Calculated properties

H-covered Si(111), reaction SiHCl3(g) + H* → SiHCl2* + HCl(g) (exchange with a surface group; the two bonds swap partners) at a surface Si atom, 1.15 nm² cell
functional: HSE06-D3(BJ)//r2SCAN+rVV10
remark: not checked against measurements
transition-state energy above the adsorbed reactants: 2.14 eV
energy of the transition state with respect to the infinitely separated reactants: 1.76 eV
activation barrier for the reverse reaction, starting from the adsorbed products: 1.66 eV
overall barrier Eb (biggest climb from any state to a downstream state, up to and including desorption): 2.14 eV